Simulation summary

vitreous Al2SiO5, one Kr atom by rev-vdW-DF2 on r2SCAN+rVV10 geometries (remark: not checked against measurements; a learned potential made the glass; in some cells counted from a lower form of the glass, or one of the path's saddles is unconfirmed, so the barrier may be too low) → migration barrier from the lowest-energy site to the highest saddle point on the most favorable path through the glass, median across 5 simulation cells 3.77 eV